According to hybrid DFT (HSE06), YSc$_7$N$_8$ (space group R-3m) has a calculated smallest direct gap of 1.900 eV. According to DFT (r2SCAN), BiSbO4 (space group Cmc21) has a formation energy of -1.52 eV/atom. At the r2SCAN+D3(BJ) level, C12H10AgN12 (space group P-1) shows a density of 1.840 g/cm³, a mean distance to the nearest neighbour of 1.175 Å, a lattice constant a of 6.389 Å, a lattice constant b of 7.477 Å, a lattice constant c of 9.193 Å and a mean distance from the Ag site to its 4 nearest neighbours of 2.178 Å. According to DFT (r2SCAN), Nb3WTi2C6 (space group P-3m1) has a formation energy of -0.69 eV/atom. At the DFT (PBEsol) level, AgZnBi (space group C2/m) (+1.2% isotropic strain within the (010) plane) shows a calculated band gap of 0.00 eV. According to PET-OMAD-S (machine-learned potential), Ti$_6$GaSi (space group P-6m2) has a bulk modulus of 117 GPa. According to PET-OMat-S (machine-learned potential), MoRuIrO6 (space group P3m1) (-2.4% biaxial strain in the (0001) plane) has a volume of 9.7 Å³/atom. At the DFT (LDA) level, Zr$_4$NiGaN$_2$ (space group P-6m2) (+1.5% isotropic strain within the (0001) plane) shows a density of states within about 0.2 eV of the Fermi level of 0.684 states/eV per atom.